Simulation summary

LiCu8 (C2/m) by r²SCAN -> cell parameter a 8.363 Å, lattice parameter b 7.583 Å, lattice parameter c 3.601 Å, density 8.281 g/cc, average nearest-neighbor distance 2.517 Å, average nearest-neighbor distance around Li (CN = 12) 2.538 Å
Na4Zn2TiSnS2Se6 (Cm) by BEEF-vdW (remark: doubtful: it includes the strain energy of another functional's geometry) -> formation energy referenced to the Cm phases of Na2ZnSnSSe3 and Na2ZnTiSSe3 0.367 meV/atom
Mo4S5SeTe2 (Pm), neutral v_S (site 3 of 5), 24 atoms per supercell, pure elements as reference by rVV10 -> formation energy E_f 3.44 eV
Pd5Se(100) slab (C2/m), 3.8 Å thin film by LDA (remark: doubtful: it includes the strain energy of another functional's geometry) -> specific surface energy 1.96 J/m²
Cs2Ag2ZrS3Se (P1), neutral O_i, 36 atoms per supercell, pure elements as reference by r²SCAN -> formation energy E_f -1.01 eV
CaSn2S5 (P-1) by GGA-PBEsol -> cell volume per atom 24.0 Å^3/atom
RbVBr3(10-10) slab (P6_3/mmc), 19.0 Å thin film by HSEsol -> calculated bandgap energy 3.09 eV
Ba2GaSnP (P-1), neutral H_i, 30 atoms per supercell, pure elements as reference by PET-OMat-S (machine-learned potential) -> formation energy E_f 0.15 eV
Ca2YGa6, (10-10) film, about 13 Å thick ({11-20} on the underlying hexagonal axes), with Cd for the outermost Ca by TASK -> D(E) averaged from about 0.2 eV below to about 0.2 eV above E_F 0.422 states/eV per atom
Ti2MoPd (Fm-3m), neutral v_Pd, 32-site supercell by r²SCAN -> average outward relaxation of the first-neighbor shell around the defect -0.082 Å, largest host-atom relaxation distance 0.082 Å
Li2SnF6 (P321) by optB88-vdW -> electron band mass 0.78 m_e
TaNbMoMn(110) slab (P4mm), 13.2 Å thin film by HSE (remark: doubtful: the cells may be in different spin or electronic states, so their differences needn't come from the stated change) -> D(E) averaged from about 0.2 eV below to about 0.2 eV above E_F 0.614 states/eV per atom